Relaxed structures from a DFT study of W on Si's site at the Si core of the Frank partial of vacancy type in SiC (P63mc)

They can include metastable forms and reference structures, such as a clean host or a free molecule. Learned potentials proposed many of the starting structures, and made any amorphous part.

The defect in the perfect supercell (C384Si383W, charge +2), relaxed in r2SCAN:
768
Lattice="15.992 -20.1532 0 15.992 20.1532 0 0 0 12.3107" pbc="T T T"
C 15.992 -18.248 -0.001
Si 17.824 -17.614 0
C 17.77 -15.74 0
Si 15.993 -15.109 0
C 10.661 -13.227 0
C 15.992 -13.231 0
C 21.324 -13.227 0
Si 14.214 -12.592 0
Si 19.549 -12.593 0
C 8.885 -10.702 0
C 14.216 -10.703 0
C 19.546 -10.702 0
Si 10.661 -10.077 0
Si 15.992 -10.075 0
Si 21.323 -10.077 0
C 10.662 -8.19 0
C 15.992 -8.19 0
C 21.322 -8.189 0
Si 7.111 -7.561 0
Si 12.44 -7.557 0
Si 17.769 -7.557 0
Si 23.098 -7.559 0
C 7.11 -5.664 0
C 12.44 -5.664 0
C 17.769 -5.664 0
C 23.098 -5.664 0
Si 5.338 -5.046 0
Si 10.665 -5.04 0
Si 15.992 -5.039 0
Si 21.319 -5.04 0
Si 26.646 -5.045 0
C 5.335 -3.153 0
C 10.664 -3.151 0
C 15.992 -3.151 0
C 21.321 -3.151 0
C 26.65 -3.151 0
Si 3.569 -2.53 0
Si 8.891 -2.521 0
Si 14.216 -2.519 0
Si 19.543 -2.52 0
Si 24.866 -2.522 0
C 3.564 -0.628 0
C 8.888 -0.625 0
C 14.216 -0.625 0
C 19.544 -0.625 0
C 24.871 -0.626 0
C 30.12 -0.648 0
Si 5.358 0.001 0
Si 10.668 -0.001 0
Si 15.992 -0.001 0
Si 21.317 -0.001 0
Si 26.635 0.002 0
C 5.337 1.888 0
C 10.664 1.888 0
C 15.992 1.888 0
C 21.321 1.888 0
C 26.649 1.887 0
Si 7.121 2.522 0
Si 12.442 2.519 0
Si 17.768 2.519 0
Si 23.093 2.52 0
Si 28.413 2.527 0
C 7.11 4.414 0
C 12.439 4.414 0
C 17.769 4.414 0
C 23.099 4.414 0
C 28.428 4.413 0
Si 5.338 5.043 0
Si 10.665 5.038 0
Si 15.992 5.037 0
Si 21.319 5.038 0
Si 26.645 5.042 0
C 10.662 6.926 0
C 15.992 6.926 0
C 21.323 6.926 0
Si 8.886 7.558 0
Si 14.215 7.555 0
Si 19.545 7.556 0
Si 24.874 7.558 0
C 8.884 9.452 0
C 14.215 9.452 0
C 19.546 9.452 0
Si 10.661 10.073 0
Si 15.992 10.07 0
Si 21.324 10.073 0
C 10.66 11.964 0
C 15.992 11.965 0
C 21.324 11.964 0
Si 12.435 12.588 0
Si 17.77 12.587 0
C 12.436 14.489 0
C 17.77 14.491 0
Si 15.992 15.092 0
C 15.992 17.021 0
Si 14.184 17.574 0
W 15.992 20.097 0.001
C 15.103 -15.74 1.54
Si 13.317 -15.108 1.54
Si 18.665 -15.108 1.545
C 13.327 -13.228 1.539
C 18.657 -13.228 1.538
Si 11.546 -12.593 1.539
Si 16.882 -12.592 1.539
C 11.55 -10.702 1.539
C 16.88 -10.703 1.538
C 22.211 -10.701 1.539
Si 7.997 -10.078 1.539
Si 13.326 -10.076 1.539
Si 18.658 -10.076 1.539
C 7.997 -8.189 1.539
C 13.328 -8.19 1.539
C 18.657 -8.19 1.539
C 23.987 -8.189 1.539
Si 9.775 -7.559 1.539
Si 15.104 -7.557 1.539
Si 20.433 -7.558 1.539
Si 25.762 -7.561 1.539
C 9.775 -5.664 1.539
C 15.104 -5.664 1.539
C 20.433 -5.664 1.539
C 25.763 -5.664 1.539
Si 8.001 -5.042 1.539
Si 13.329 -5.039 1.539
Si 18.656 -5.039 1.539
Si 23.983 -5.042 1.539
C 2.675 -3.155 1.54
C 8 -3.152 1.539
C 13.328 -3.151 1.539
C 18.657 -3.151 1.539
C 23.985 -3.151 1.539
C 29.312 -3.155 1.545
Si 6.229 -2.523 1.54
Si 11.554 -2.52 1.539
Si 16.88 -2.519 1.539
Si 22.205 -2.52 1.539
Si 27.525 -2.527 1.542
C 6.226 -0.626 1.54
C 11.552 -0.625 1.539
C 16.88 -0.625 1.539
C 22.208 -0.625 1.539
C 27.525 -0.628 1.543
Si 8.008 0 1.54
Si 13.33 -0.001 1.539
Si 18.655 -0.001 1.539
Si 23.978 -0.001 1.54
C 2.674 1.888 1.543
C 8 1.888 1.539
C 13.328 1.888 1.539
C 18.657 1.888 1.539
C 23.985 1.887 1.539
C 29.311 1.889 1.542
Si 4.465 2.528 1.543
Si 9.78 2.52 1.539
Si 15.105 2.519 1.539
Si 20.431 2.519 1.539
Si 25.755 2.522 1.54
C 4.445 4.415 1.539
C 9.774 4.414 1.539
C 15.104 4.414 1.539
C 20.434 4.414 1.539
C 25.763 4.414 1.539
Si 8.001 5.04 1.539
Si 13.328 5.037 1.539
Si 18.656 5.037 1.539
Si 23.983 5.039 1.539
C 7.997 6.926 1.539
C 13.327 6.926 1.539
C 18.657 6.926 1.539
C 23.988 6.926 1.539
Si 6.222 7.559 1.539
Si 11.551 7.556 1.539
Si 16.88 7.555 1.539
Si 22.209 7.557 1.539
C 11.549 9.452 1.539
C 16.881 9.452 1.539
C 22.212 9.452 1.539
Si 7.996 10.075 1.539
Si 13.326 10.071 1.539
Si 18.658 10.071 1.539
C 13.326 11.964 1.539
C 18.658 11.964 1.539
Si 15.102 12.586 1.539
Si 20.438 12.589 1.539
C 15.102 14.491 1.539
C 20.438 14.488 1.539
Si 13.319 15.097 1.542
Si 18.665 15.097 1.542
Si 15.075 -17.614 1.583
C 0.934 -0.65 1.615
Si 2.736 0.014 1.553
Si 29.269 0.015 1.588
Si 16.898 17.573 1.564
C 15.993 -18.265 3.084
Si 17.777 -17.626 3.087
C 17.77 -15.74 3.078
Si 15.996 -15.107 3.084
C 10.661 -13.227 3.078
C 15.992 -13.228 3.077
C 21.323 -13.227 3.078
Si 14.214 -12.592 3.079
Si 19.549 -12.593 3.079
C 8.885 -10.701 3.078
C 14.215 -10.702 3.078
C 19.545 -10.702 3.077
Si 10.661 -10.076 3.078
Si 15.992 -10.075 3.078
Si 21.323 -10.076 3.078
C 10.662 -8.189 3.078
C 15.992 -8.19 3.078
C 21.322 -8.189 3.078
Si 7.111 -7.56 3.078
Si 12.44 -7.557 3.078
Si 17.769 -7.557 3.078
Si 23.098 -7.559 3.078
C 7.11 -5.664 3.078
C 12.44 -5.664 3.078
C 17.769 -5.664 3.078
C 23.098 -5.664 3.078
Si 5.337 -5.045 3.079
Si 10.665 -5.04 3.078
Si 15.992 -5.039 3.078
Si 21.319 -5.04 3.078
Si 26.647 -5.045 3.079
C 5.336 -3.153 3.078
C 10.664 -3.151 3.078
C 15.992 -3.151 3.078
C 21.321 -3.151 3.078
C 26.649 -3.152 3.079
Si 3.568 -2.528 3.086
Si 8.891 -2.521 3.078
Si 14.217 -2.52 3.078
Si 19.543 -2.52 3.078
Si 24.867 -2.522 3.079
C 3.569 -0.628 3.088
C 8.888 -0.626 3.078
C 14.216 -0.625 3.078
C 19.544 -0.625 3.078
C 24.869 -0.626 3.079
C 30.203 -0.628 3.083
Si 5.354 0.001 3.083
Si 10.668 -0.001 3.078
Si 15.992 -0.001 3.078
Si 21.317 -0.001 3.078
Si 26.634 0.002 3.088
Si 31.963 0.014 3.138
C 5.337 1.888 3.08
C 10.664 1.888 3.078
C 15.992 1.888 3.078
C 21.321 1.888 3.078
C 26.648 1.888 3.079
Si 7.119 2.522 3.079
Si 12.442 2.519 3.078
Si 17.768 2.519 3.078
Si 23.093 2.52 3.078
Si 28.413 2.529 3.09
C 7.11 4.414 3.078
C 12.439 4.414 3.078
C 17.769 4.414 3.078
C 23.098 4.414 3.078
C 28.428 4.415 3.079
Si 5.338 5.042 3.08
Si 10.665 5.038 3.078
Si 15.992 5.037 3.078
Si 21.32 5.038 3.078
Si 26.646 5.042 3.079
C 10.662 6.926 3.078
C 15.992 6.926 3.078
C 21.323 6.926 3.078
Si 8.886 7.557 3.078
Si 14.215 7.555 3.078
Si 19.545 7.556 3.078
Si 24.874 7.559 3.078
C 8.884 9.452 3.078
C 14.215 9.452 3.078
C 19.546 9.452 3.078
Si 10.661 10.073 3.078
Si 15.992 10.071 3.078
Si 21.324 10.073 3.078
C 10.66 11.964 3.078
C 15.992 11.964 3.078
C 21.324 11.964 3.078
Si 12.435 12.589 3.079
Si 17.77 12.588 3.079
C 12.435 14.488 3.079
C 17.77 14.489 3.078
Si 15.992 15.096 3.083
C 15.989 16.998 3.085
Si 14.208 17.623 3.085
Si 15.095 -17.623 4.628
C 15.102 -15.738 4.617
Si 13.322 -15.108 4.618
Si 18.663 -15.11 4.619
C 13.326 -13.226 4.617
C 18.658 -13.227 4.616
Si 11.547 -12.593 4.617
Si 16.882 -12.592 4.617
C 11.55 -10.701 4.617
C 16.88 -10.702 4.616
C 22.211 -10.702 4.617
Si 7.996 -10.078 4.617
Si 13.326 -10.075 4.617
Si 18.658 -10.076 4.617
C 7.997 -8.189 4.617
C 13.327 -8.189 4.617
C 18.657 -8.19 4.617
C 23.987 -8.189 4.617
Si 9.775 -7.558 4.617
Si 15.104 -7.557 4.617
Si 20.433 -7.558 4.617
Si 25.762 -7.561 4.617
C 9.775 -5.664 4.617
C 15.104 -5.664 4.617
C 20.433 -5.664 4.617
C 25.763 -5.664 4.617
Si 8.001 -5.042 4.617
Si 13.329 -5.039 4.617
Si 18.656 -5.039 4.617
Si 23.983 -5.042 4.617
C 2.668 -3.152 4.617
C 8 -3.152 4.617
C 13.328 -3.151 4.617
C 18.657 -3.151 4.617
C 23.985 -3.152 4.617
C 29.316 -3.153 4.618
Si 6.229 -2.523 4.618
Si 11.554 -2.52 4.617
Si 16.88 -2.519 4.617
Si 22.205 -2.521 4.617
Si 27.534 -2.523 4.618
C 0.894 -0.628 4.628
C 6.226 -0.627 4.619
C 11.552 -0.625 4.617
C 16.88 -0.625 4.617
C 22.207 -0.626 4.617
C 27.536 -0.626 4.617
Si 2.676 0.002 4.624
Si 8.007 -0.001 4.618
Si 13.33 -0.001 4.617
Si 18.655 -0.001 4.617
Si 23.978 -0.001 4.618
Si 29.303 0.002 4.629
C 2.668 1.887 4.617
C 8 1.887 4.617
C 13.328 1.888 4.617
C 18.656 1.888 4.617
C 23.984 1.888 4.617
C 29.316 1.888 4.618
Si 4.452 2.523 4.619
Si 9.78 2.52 4.617
Si 15.105 2.519 4.617
Si 20.431 2.519 4.617
Si 25.754 2.523 4.619
C 4.444 4.413 4.617
C 9.774 4.414 4.617
C 15.104 4.414 4.617
C 20.433 4.414 4.617
C 25.763 4.414 4.617
Si 8.001 5.039 4.617
Si 13.328 5.037 4.617
Si 18.656 5.037 4.617
Si 23.983 5.039 4.617
C 7.997 6.926 4.617
C 13.327 6.926 4.617
C 18.657 6.926 4.617
C 23.988 6.926 4.617
Si 6.222 7.559 4.617
Si 11.551 7.556 4.617
Si 16.88 7.555 4.617
Si 22.209 7.557 4.617
C 11.549 9.452 4.617
C 16.881 9.452 4.617
C 22.212 9.452 4.617
Si 7.996 10.075 4.617
Si 13.326 10.071 4.617
Si 18.658 10.072 4.617
C 13.326 11.963 4.617
C 18.658 11.964 4.617
Si 15.102 12.587 4.617
Si 20.437 12.591 4.617
C 15.101 14.488 4.618
C 20.436 14.489 4.617
Si 13.322 15.106 4.618
Si 18.662 15.106 4.618
Si 16.886 17.624 4.625
C 15.993 -18.265 6.155
Si 17.773 -17.628 6.155
C 17.769 -15.74 6.155
Si 15.994 -15.108 6.155
C 10.661 -13.226 6.155
C 15.992 -13.226 6.155
C 21.323 -13.227 6.155
Si 14.214 -12.591 6.155
Si 19.549 -12.593 6.155
C 8.885 -10.701 6.155
C 14.215 -10.701 6.155
C 19.545 -10.702 6.155
Si 10.661 -10.076 6.155
Si 15.992 -10.075 6.155
Si 21.323 -10.076 6.155
C 10.662 -8.189 6.155
C 15.992 -8.189 6.155
C 21.322 -8.189 6.155
Si 7.11 -7.56 6.155
Si 12.44 -7.557 6.155
Si 17.769 -7.557 6.155
Si 23.098 -7.559 6.155
C 7.11 -5.664 6.155
C 12.44 -5.664 6.155
C 17.769 -5.664 6.155
C 23.098 -5.664 6.155
Si 5.336 -5.044 6.155
Si 10.665 -5.04 6.155
Si 15.992 -5.039 6.155
Si 21.319 -5.04 6.155
Si 26.648 -5.044 6.155
C 5.334 -3.152 6.155
C 10.664 -3.152 6.155
C 15.992 -3.151 6.155
C 21.321 -3.151 6.155
C 26.651 -3.152 6.155
Si 3.563 -2.524 6.155
Si 8.892 -2.521 6.155
Si 14.217 -2.52 6.155
Si 19.543 -2.52 6.155
Si 24.869 -2.521 6.155
C 3.559 -0.627 6.155
C 8.889 -0.626 6.155
C 14.216 -0.625 6.155
C 19.544 -0.625 6.155
C 24.872 -0.626 6.155
C 30.206 -0.626 6.155
Si 5.342 0 6.155
Si 10.668 -0.001 6.155
Si 15.992 -0.001 6.155
Si 21.317 -0.001 6.155
Si 26.641 0 6.155
Si 31.978 0.004 6.155
C 5.334 1.887 6.155
C 10.664 1.887 6.155
C 15.992 1.888 6.155
C 21.32 1.888 6.155
C 26.649 1.888 6.155
Si 7.116 2.521 6.155
Si 12.442 2.519 6.155
Si 17.768 2.519 6.155
Si 23.093 2.52 6.155
Si 28.419 2.525 6.155
C 7.109 4.414 6.155
C 12.439 4.414 6.155
C 17.769 4.414 6.155
C 23.098 4.414 6.155
C 28.428 4.415 6.155
Si 5.337 5.041 6.155
Si 10.665 5.038 6.155
Si 15.992 5.037 6.155
Si 21.319 5.038 6.155
Si 26.648 5.042 6.155
C 10.662 6.926 6.155
C 15.992 6.926 6.155
C 21.322 6.926 6.155
Si 8.886 7.557 6.155
Si 14.215 7.555 6.155
Si 19.545 7.556 6.155
Si 24.874 7.559 6.155
C 8.884 9.452 6.155
C 14.215 9.452 6.155
C 19.546 9.452 6.155
Si 10.661 10.073 6.155
Si 15.992 10.071 6.155
Si 21.323 10.073 6.155
C 10.66 11.964 6.155
C 15.992 11.964 6.155
C 21.324 11.964 6.155
Si 12.435 12.59 6.155
Si 17.77 12.589 6.155
C 12.436 14.489 6.155
C 17.769 14.489 6.155
Si 15.993 15.105 6.155
C 15.991 17 6.155
Si 14.212 17.628 6.155
Si 15.095 -17.623 7.682
C 15.102 -15.737 7.693
Si 13.322 -15.108 7.692
Si 18.663 -15.11 7.691
C 13.326 -13.226 7.694
C 18.658 -13.227 7.694
Si 11.547 -12.593 7.694
Si 16.882 -12.592 7.693
C 11.55 -10.701 7.694
C 16.88 -10.702 7.694
C 22.211 -10.701 7.694
Si 7.996 -10.078 7.694
Si 13.326 -10.075 7.694
Si 18.658 -10.076 7.694
C 7.997 -8.189 7.694
C 13.327 -8.189 7.694
C 18.657 -8.19 7.694
C 23.987 -8.189 7.694
Si 9.775 -7.559 7.694
Si 15.104 -7.557 7.694
Si 20.433 -7.558 7.694
Si 25.762 -7.561 7.694
C 9.775 -5.664 7.694
C 15.104 -5.664 7.694
C 20.433 -5.664 7.694
C 25.763 -5.664 7.694
Si 8.001 -5.042 7.694
Si 13.329 -5.039 7.694
Si 18.656 -5.039 7.694
Si 23.983 -5.042 7.694
C 2.668 -3.151 7.693
C 8 -3.152 7.694
C 13.328 -3.151 7.694
C 18.657 -3.151 7.694
C 23.985 -3.152 7.694
C 29.316 -3.153 7.693
Si 6.229 -2.523 7.693
Si 11.554 -2.52 7.694
Si 16.88 -2.519 7.694
Si 22.205 -2.521 7.694
Si 27.533 -2.524 7.692
C 0.894 -0.629 7.683
C 6.226 -0.627 7.692
C 11.552 -0.625 7.694
C 16.88 -0.625 7.694
C 22.207 -0.626 7.694
C 27.536 -0.626 7.693
Si 2.676 0.003 7.687
Si 8.007 -0.001 7.693
Si 13.33 -0.001 7.694
Si 18.655 -0.001 7.694
Si 23.978 -0.001 7.692
Si 29.302 0.002 7.682
C 2.668 1.887 7.693
C 8 1.887 7.694
C 13.328 1.888 7.694
C 18.656 1.888 7.694
C 23.984 1.888 7.694
C 29.316 1.888 7.693
Si 4.452 2.523 7.692
Si 9.779 2.52 7.694
Si 15.105 2.519 7.694
Si 20.431 2.519 7.694
Si 25.754 2.523 7.692
C 4.444 4.413 7.694
C 9.774 4.414 7.694
C 15.104 4.414 7.694
C 20.434 4.414 7.694
C 25.763 4.414 7.694
Si 8.001 5.039 7.694
Si 13.328 5.037 7.694
Si 18.656 5.037 7.694
Si 23.983 5.039 7.694
C 7.997 6.926 7.694
C 13.327 6.926 7.694
C 18.657 6.926 7.694
C 23.988 6.926 7.694
Si 6.222 7.559 7.694
Si 11.551 7.556 7.694
Si 16.88 7.555 7.694
Si 22.209 7.557 7.694
C 11.55 9.452 7.694
C 16.881 9.452 7.694
C 22.212 9.452 7.694
Si 7.996 10.075 7.694
Si 13.326 10.071 7.694
Si 18.658 10.072 7.694
C 13.326 11.964 7.694
C 18.658 11.964 7.694
Si 15.102 12.588 7.693
Si 20.437 12.591 7.694
C 15.101 14.488 7.693
C 20.436 14.489 7.694
Si 13.322 15.106 7.692
Si 18.662 15.106 7.692
Si 16.886 17.624 7.686
C 15.993 -18.264 9.226
Si 17.777 -17.626 9.224
C 17.77 -15.74 9.232
Si 15.996 -15.107 9.227
C 10.661 -13.227 9.233
C 15.992 -13.228 9.233
C 21.323 -13.227 9.233
Si 14.214 -12.592 9.232
Si 19.549 -12.593 9.232
C 8.885 -10.701 9.233
C 14.215 -10.702 9.233
C 19.545 -10.702 9.233
Si 10.661 -10.076 9.233
Si 15.992 -10.075 9.233
Si 21.323 -10.076 9.233
C 10.662 -8.189 9.233
C 15.992 -8.19 9.233
C 21.322 -8.189 9.233
Si 7.111 -7.56 9.233
Si 12.44 -7.557 9.233
Si 17.769 -7.557 9.233
Si 23.098 -7.559 9.233
C 7.11 -5.664 9.233
C 12.44 -5.664 9.233
C 17.769 -5.664 9.233
C 23.098 -5.664 9.233
Si 5.337 -5.045 9.231
Si 10.665 -5.04 9.233
Si 15.992 -5.039 9.233
Si 21.32 -5.04 9.233
Si 26.646 -5.045 9.232
C 5.336 -3.153 9.232
C 10.664 -3.151 9.233
C 15.992 -3.151 9.233
C 21.321 -3.151 9.233
C 26.649 -3.153 9.231
Si 3.568 -2.528 9.225
Si 8.891 -2.521 9.233
Si 14.217 -2.52 9.233
Si 19.543 -2.52 9.233
Si 24.867 -2.522 9.232
C 3.568 -0.628 9.223
C 8.888 -0.626 9.233
C 14.216 -0.625 9.233
C 19.544 -0.625 9.233
C 24.869 -0.626 9.232
C 30.203 -0.628 9.228
Si 5.354 0.001 9.228
Si 10.668 -0.001 9.233
Si 15.992 -0.001 9.233
Si 21.317 -0.001 9.233
Si 26.634 0.002 9.223
Si 31.963 0.014 9.173
C 5.336 1.887 9.231
C 10.664 1.888 9.233
C 15.992 1.888 9.233
C 21.321 1.888 9.233
C 26.648 1.888 9.231
Si 7.119 2.522 9.232
Si 12.442 2.519 9.233
Si 17.768 2.519 9.233
Si 23.093 2.52 9.233
Si 28.413 2.529 9.221
C 7.11 4.414 9.233
C 12.439 4.414 9.233
C 17.769 4.414 9.233
C 23.098 4.414 9.233
C 28.428 4.415 9.232
Si 5.338 5.042 9.231
Si 10.664 5.038 9.233
Si 15.992 5.037 9.233
Si 21.32 5.038 9.233
Si 26.646 5.042 9.232
C 10.662 6.926 9.233
C 15.992 6.926 9.233
C 21.322 6.926 9.233
Si 8.886 7.557 9.233
Si 14.215 7.555 9.233
Si 19.545 7.556 9.233
Si 24.874 7.559 9.233
C 8.884 9.452 9.233
C 14.215 9.452 9.233
C 19.546 9.452 9.233
Si 10.661 10.073 9.233
Si 15.992 10.071 9.233
Si 21.324 10.073 9.233
C 10.66 11.964 9.233
C 15.992 11.964 9.233
C 21.324 11.964 9.233
Si 12.435 12.589 9.232
Si 17.77 12.588 9.232
C 12.435 14.488 9.231
C 17.77 14.489 9.232
Si 15.992 15.096 9.228
C 15.989 16.998 9.226
Si 14.208 17.623 9.226
Si 15.075 -17.613 10.727
C 0.933 -0.649 10.697
Si 29.269 0.014 10.722
Si 16.897 17.573 10.747
C 15.103 -15.74 10.771
Si 13.317 -15.108 10.771
Si 18.665 -15.108 10.766
C 13.327 -13.228 10.772
C 18.657 -13.228 10.772
Si 11.546 -12.593 10.772
Si 16.882 -12.592 10.771
C 11.55 -10.702 10.772
C 16.88 -10.703 10.772
C 22.211 -10.701 10.772
Si 7.997 -10.078 10.772
Si 13.327 -10.075 10.772
Si 18.658 -10.076 10.772
C 7.997 -8.189 10.772
C 13.328 -8.19 10.772
C 18.657 -8.19 10.772
C 23.987 -8.189 10.772
Si 9.775 -7.559 10.772
Si 15.104 -7.557 10.772
Si 20.433 -7.558 10.772
Si 25.762 -7.561 10.772
C 9.775 -5.664 10.772
C 15.104 -5.664 10.772
C 20.433 -5.664 10.772
C 25.763 -5.664 10.772
Si 8.001 -5.042 10.772
Si 13.329 -5.039 10.772
Si 18.656 -5.039 10.772
Si 23.983 -5.042 10.772
C 2.675 -3.155 10.77
C 8 -3.152 10.772
C 13.328 -3.151 10.772
C 18.657 -3.151 10.772
C 23.985 -3.151 10.771
C 29.312 -3.155 10.766
Si 6.229 -2.523 10.77
Si 11.554 -2.52 10.772
Si 16.88 -2.519 10.772
Si 22.205 -2.52 10.772
Si 27.525 -2.527 10.769
C 6.225 -0.626 10.77
C 11.552 -0.625 10.772
C 16.88 -0.625 10.772
C 22.208 -0.625 10.772
C 27.524 -0.628 10.767
Si 2.736 0.014 10.758
Si 8.008 0 10.771
Si 13.33 -0.001 10.772
Si 18.655 -0.001 10.772
Si 23.978 -0.001 10.771
C 2.674 1.889 10.767
C 8 1.888 10.771
C 13.328 1.888 10.772
C 18.657 1.888 10.772
C 23.985 1.887 10.772
C 29.31 1.889 10.768
Si 4.465 2.528 10.768
Si 9.78 2.52 10.772
Si 15.105 2.519 10.772
Si 20.431 2.519 10.772
Si 25.755 2.523 10.77
C 4.445 4.415 10.771
C 9.774 4.414 10.772
C 15.104 4.414 10.772
C 20.434 4.414 10.772
C 25.763 4.414 10.772
Si 8.001 5.04 10.771
Si 13.328 5.037 10.772
Si 18.656 5.037 10.772
Si 23.983 5.039 10.772
C 7.997 6.926 10.772
C 13.327 6.926 10.772
C 18.657 6.926 10.772
C 23.988 6.926 10.772
Si 6.222 7.559 10.771
Si 11.551 7.556 10.772
Si 16.88 7.555 10.772
Si 22.209 7.557 10.772
C 11.549 9.452 10.772
C 16.881 9.452 10.772
C 22.212 9.452 10.772
Si 7.996 10.075 10.772
Si 13.326 10.071 10.772
Si 18.658 10.071 10.772
C 13.326 11.964 10.772
C 18.658 11.965 10.772
Si 15.102 12.586 10.771
Si 20.438 12.589 10.772
C 15.102 14.491 10.771
C 20.438 14.488 10.772
Si 13.319 15.097 10.769
Si 18.665 15.097 10.769
